- InP (F-43m), Ti on In's site at the In core of the 30° Shockley partial, Burgers vector 1/6⟨112⟩, line along ⟨110⟩, glide plane (111), core structure: glide set, with its core atoms paired along the line, one defect per 16.7 Å of line: HSE06 on r2SCAN geometries (remark: not checked against measurements) most stable charge state (at the core, Fermi level 65% of the way up the gap) 0.00 e, most stable charge state (in the bulk, Fermi level 65% of the way up the gap) 0.00 e, transition level above the bulk valence band (+1/0, at the core) 0.86 eV, transition level above the bulk valence band (+1/0, in the bulk) 0.59 eV
- SiC (F-43m, no. 216), F_i at the C core of the Lomer edge dislocation, Burgers vector 1/2⟨110⟩, line along ⟨110⟩, glide plane (001), core structure: 5/7 ring, one defect per 12.3 Å of line: HSE06 on r2SCAN geometries (remark: not checked against measurements; the crystal between the cell's cores is strongly sheared) most stable charge state (at the core, Fermi level at mid-gap) 1 e, most stable charge state (in the bulk, Fermi level at mid-gap) 1 e, transition level above the bulk valence band (+1/-1, at the core) 1.71 eV, transition level above the bulk valence band (+1/-1, in the bulk) 1.15 eV
- Si (Fd-3m, no. 227), undissociated screw dislocation with interstitial Ni at its core,, Burgers vector 1/2⟨110⟩, line along ⟨110⟩, core structure: glide set, reconstructed with a double period, one defect per 15.4 Å of line: HSE06 on r2SCAN geometries (remark: not checked against measurements) most stable charge state (at the core, Fermi level at mid-gap) 0.00 e, most stable charge state (in the bulk, Fermi level at mid-gap) 0.00 e
- GaP (gallium phosphide) (F-43m, no. 216), Li_i at the P core of the Lomer edge dislocation, Burgers vector 1/2⟨110⟩, line along ⟨110⟩, glide plane (001), core structure: 5/7 ring, one defect per 15.4 Å of line: HSE06 on r2SCAN geometries (remark: not checked against measurements; the crystal between the cell's cores is strongly sheared) most stable charge state (at the core, Fermi level at mid-gap) -1 e, most stable charge state (in the bulk, Fermi level at mid-gap) 1 e